Q: What does r²SCAN + SOC give for HgZnTe2 in Pmn2_1 (remark: The undoped crystal's own electrons and holes change the coefficient by 10 μV/K or more up to 10¹⁸ per cm³ at 600 K and up to 10¹⁹ at 900 K, and the second set's often at heavier doping and lower temperature too. Those values, of which some even have their sign reversed, hang on the gap, and on giving electrons and holes the same relaxation time. r2SCAN usually makes a gap too narrow. HSE06 gives these bands a gap of 0.69 eV)?
A: The S_undoped(300 K) is -408 μV/K, the S_undoped(600 K) is -211 μV/K and the S_undoped(900 K) is -144 μV/K.